DFT results

MoWO6 (space group Amm2) was studied in DFT-PBEsol (remark: doubtful: the cell and its end members may not have kept one structure), where its mixing energy relative to WO3 and MoO3 in the Cmcm structure equals 1.836 meV/atom.